Computed values

Task: estimate the r2SCAN result for Sr2PtCu (P21/m).
Answer: net spin moment 0.00 μB per atom

Q: What does r²SCAN+rVV10 give for Pd3Pb2Sb (Cmc21)?
A: The net spin moment is 0.00 μB per atom.

Q: What does r²SCAN+rVV10 give for Cu2SnTe3 (Imm2)?
A: The net spin moment is 0.00 μB per atom.

Task: estimate the PBEsol result for Mg2(BO3)F (Pnma).
Answer: net spin moment 0.00 μB per atom